Simulation summary

With DFT (PBEsol), we obtain for Ca2CoPt3 [R-3m] (remark: not the ground state) a K0 of 128 GPa.